Calculated properties

Formula	Space group	Case	Method	Remark	Result
tetragonal ordered Ge₀.₅Si₀.₅S₂	I-4, no. 82	sulfur-on-germanium antisite (SGe)	r2SCAN with HSE06 band edges	-	photoluminescence linewidth at 300 K for recombination of a valence-band hole with the defect in charge state -1 0.50 eV
ferroelectric LiNbO3	R3c	Co on Li's site	DFT-HSE06	further charges may be stable	free-to-bound emission linewidth at 300 K (electron capture in charge state +3) 0.60 eV
La2Zr2O7	C2/m	interstitial La	r2SCAN with HSE06 band edges	further charges may be stable	photoluminescence linewidth at 300 K for recombination of a valence-band hole with the defect in charge state +2 0.55 eV
monoclinic Ti₄Ag₂O₉	C2/m, no. 12	fluorine replacing oxygen (FO), on the 4i (0.48, 0, 0.14) site	r2SCAN with HSE06 band edges	further charges may be stable	photoluminescence linewidth at 300 K for recombination of a valence-band hole with the defect in charge state 0 0.59 eV
ScVO4	Cmcm	Mo on V's site	r2SCAN with HSE06 band edges	further charges may be stable	photoluminescence linewidth at 300 K for recombination of a valence-band hole with the defect in charge state 0 0.74 eV
trigonal cesium scandium double molybdate	P-3m1, no. 164	zirconium replacing scandium (ZrSc)	r2SCAN with HSE06 band edges	further charges may be stable	photoluminescence linewidth at 300 K for recombination of a valence-band hole with the defect in charge state 0 0.76 eV
orthorhombic WSr₃N₄	Pmn2₁, no. 31	lithium replacing strontium (LiSr), 2a site at (0, 0.14, 0)	r2SCAN with HSE06 band edges	further charges may be stable	free-to-bound emission linewidth at 300 K (electron capture in charge state 0) 0.38 eV
orthorhombic ordered Mg₀.₅Zn₀.₅S	Pmc2₁, no. 26	iron replacing magnesium (FeMg)	r2SCAN with HSE06 band edges	-	free-to-bound emission linewidth at 300 K (electron capture in charge state +1) 0.34 eV
LT-PtTiGe	-	carbon replacing germanium (CGe)	r2SCAN with HSE06 band edges	further charges may be stable	photoluminescence linewidth at 300 K for recombination of a valence-band hole with the defect in charge state -4 0.18 eV
orthorhombic La₂SiO₄Se	Pbcm, no. 57	magnesium replacing lanthanum (MgLa), Wyckoff 4d, x = 0.38, y = 0.54, z = 0.25	r2SCAN with HSE06 band edges	further charges may be stable	free-to-bound emission linewidth at 300 K (electron capture in charge state 0) 0.54 eV
triclinic Zr₃La₄O₁₂	P1, no. 1	nitrogen replacing oxygen (NO), 1a site at (0.66, 0.49, 0.18)	r2SCAN with HSE06 band edges	further charges may be stable	free-to-bound emission linewidth at 300 K (electron capture in charge state 0) 0.69 eV
monoclinic ordered Ca₃BiAs₀.₅P₀.₅	P2₁/c, no. 14	oxygen replacing bismuth (OBi)	r2SCAN+rVV10 with HSE06 band edges	-	photoluminescence linewidth at 300 K for recombination of a valence-band hole with the defect in charge state 0 0.41 eV
triclinic SnTiCa₂Si₂O₁₀	P-1, no. 2	hydrogen in an interstitial position (Hᵢ)	r2SCAN with HSE06 band edges	further charges may be stable	photoluminescence linewidth at 300 K for recombination of a valence-band hole with the defect in charge state 0 0.72 eV
bixbyite scandium(III) oxide	-	phosphorus replacing oxygen (PO)	r2SCAN with HSE06 band edges	further charges may be stable	photoluminescence linewidth at 300 K for recombination of a valence-band hole with the defect in charge state -1 0.63 eV
Ge2SeS	Pmc21	F on S's site	r2SCAN+rVV10 with HSE06 band edges	-	free-to-bound emission linewidth at 300 K (electron capture in charge state 0) 0.24 eV
triclinic BaSi₇P₁₀	P1, no. 1	silicon vacancy (VSi), 1a site at (0.49, 0.64, 0.52)	r2SCAN with HSE06 band edges	further charges may be stable	photoluminescence linewidth at 300 K for recombination of a valence-band hole with the defect in charge state -2 0.26 eV
wurtzite zinc telluride	-	tellurium-on-zinc antisite (TeZn)	r2SCAN+rVV10 with HSE06 band edges	-	photoluminescence linewidth at 300 K for recombination of a valence-band hole with the defect in charge state -1 0.45 eV
monoclinic ordered In₀.₂₅Al₀.₇₅N	Cm, no. 8	nitrogen self-interstitial (Nᵢ)	r2SCAN with HSE06 band edges	-	free-to-bound emission linewidth at 300 K (electron capture in charge state +1) 0.74 eV
trigonal BiBaSbO₆	P-31c, no. 163	potassium replacing barium (KBa)	r2SCAN with HSE06 band edges	-	free-to-bound emission linewidth at 300 K (electron capture in charge state 0) 0.62 eV
double perovskite Ba2YSbO6	Fm-3m	N on O's site	r2SCAN with HSE06 band edges	-	free-to-bound emission linewidth at 300 K (electron capture in charge state 0) 0.64 eV
orthorhombic scandium tungstate	-	scandium-on-tungsten antisite (ScW), 8d: 0.14, 0.4, 0.38	r2SCAN with HSE06 band edges	further charges may be stable	photoluminescence linewidth at 300 K for recombination of a valence-band hole with the defect in charge state -1 0.70 eV
orthorhombic Al₄CaS₇	Pmn2₁, no. 31	aluminum-on-calcium antisite (AlCa)	r2SCAN with HSE06 band edges	-	free-to-bound emission linewidth at 300 K (electron capture in charge state +1) 0.61 eV
schafarzikite-type zinc antimonite	-	nickel replacing zinc (NiZn)	r2SCAN with HSE06 band edges	-	free-to-bound emission linewidth at 300 K (electron capture in charge state +1) 0.65 eV
PrOBr	P4/nmm	Br on O's site	r2SCAN+rVV10 with HSE06 band edges	further charges may be stable	photoluminescence linewidth at 300 K for recombination of a valence-band hole with the defect in charge state 0 0.52 eV
tetragonal Sr₂BaF₆	I4/mmm, no. 139	barium vacancy (VBa)	r2SCAN with HSE06 band edges	further charges may be stable	free-to-bound emission linewidth at 300 K (electron capture in charge state -1) 1.02 eV
Cd(HF)(AsF6)2	P21/c	H vacancy	r2SCAN with HSE06 band edges	-	free-to-bound emission linewidth at 300 K (electron capture in charge state 0) 0.92 eV
orthorhombic Y₂TeSe₂	Immm, no. 71	yttrium self-interstitial (Yᵢ)	r2SCAN+rVV10 with HSE06 band edges	further charges may be stable	photoluminescence linewidth at 300 K for recombination of a valence-band hole with the defect in charge state +2 0.27 eV
hexagonal Zr₂N₂Se	P6₃/mmc, no. 194	zirconium self-interstitial (Zrᵢ)	r2SCAN with HSE06 band edges	further charges may be stable	free-to-bound emission linewidth at 300 K (electron capture in charge state +4) 0.33 eV
tetragonal ordered Mg₀.₂₅Cd₀.₂₅Zn₀.₅Te	I-42m, no. 121	cobalt replacing magnesium (CoMg)	r2SCAN+rVV10 with HSE06 band edges	further charges may be stable	photoluminescence linewidth at 300 K for recombination of a valence-band hole with the defect in charge state -1 0.23 eV
monoclinic BIT	-	titanium-on-bismuth antisite (TiBi), 2a site at (0.45, 0.25, 0.74)	r2SCAN with HSE06 band edges	-	photoluminescence linewidth at 300 K for recombination of a valence-band hole with the defect in charge state 0 0.60 eV
orthorhombic GaCdON	Pca2₁, no. 29	carbon replacing nitrogen (CN)	r2SCAN with HSE06 band edges	further charges may be stable	photoluminescence linewidth at 300 K for recombination of a valence-band hole with the defect in charge state -1 0.37 eV
monoclinic gallium orthoniobate	C2/m, no. 12	oxygen vacancy (VO), on the 4i (0.14, 0, 0.02) site	r2SCAN with HSE06 band edges	-	photoluminescence linewidth at 300 K for recombination of a valence-band hole with the defect in charge state 0 0.75 eV